Simulation summary

formula	symmetry	system	theory	lowest ω_opt(Γ) (< 0 if imaginary) [cm^-1]	average lattice thermal conductivity at room temperature [W/(m K)]	lattice thermal conductivity perpendicular to the c axis at room temperature [W/(m K)]	lattice thermal conductivity in the c direction at room temperature [W/(m K)]	directionally averaged lattice thermal conductivity at room temperature without isotope scattering [W/(m K)]	measured
AlSb	P42/mnm	-0.5% uniaxial strain along [110]	DFT (PBEsol)	12.85	11.88	10.42	14.79	12.01	AlSb (F-43m): thermal conductivity = 60 W/(m K) (298 K, undoped); unstrained AlSb (sphalerite, F-43m): thermal conductivity = 60 W/(m K) (300 K); unstrained AlSb (zincblende, F-43m): thermal conductivity = 0.56 W/(cm K) (polycrystal, 300 K, large grain)